Calculated properties

Pb5S2Se2Te in R3m by HISS → atomic volume 29 Å³/atom
HfPt4 in I4/m by SevenNet-l3i5 (machine-learned potential) → atomic volume 16 Å³/atom
Ti4B2PSe in P-6m2 by LDA → atomic volume 13 Å³/atom
Cd5S2SeTe2 in R3m by PET-OMat-S (machine-learned potential) → atomic volume 31 Å³/atom
Cd2HgZnSTe3 in Amm2 by LDA → atomic volume 30 Å³/atom
Ca2AlF8 in C2/m by HSE06 → atomic volume 13 Å³/atom
shandite-type Ni3In2Se2, at 16 GPa by HSE06 → atomic volume 15 Å³/atom
HfW2Si6 in C222 by PET-OMat-S (machine-learned potential) → atomic volume 14 Å³/atom
Na2ZnO2 in I4/mmm by SevenNet-0 (machine-learned potential) → atomic volume 15 Å³/atom
LiScPb2O6 in R3 by PBEsol → atomic volume 13 Å³/atom
CdZn5Se6 in R3m by r2SCAN+rVV10 → atomic volume 23 Å³/atom
ZrTiAs in I4/mmm by rMS-RPBEl → atomic volume 18 Å³/atom
Mg4Mn4Si3Ge in I4mm by SevenNet-0 (machine-learned potential) (remark: not the ground state) → atomic volume 15 Å³/atom
AgPN2 in I-42d, at 16 GPa by PBEsol → atomic volume 10 Å³/atom
TiTaCr4 in F-43m, -2% biaxial strain in the (110) plane by MACE-MPA-0 (machine-learned potential) → atomic volume 13 Å³/atom
Ga2AlP3 in I-4m2, -0.75% biaxial strain in the (001) plane by r2SCAN → atomic volume 20 Å³/atom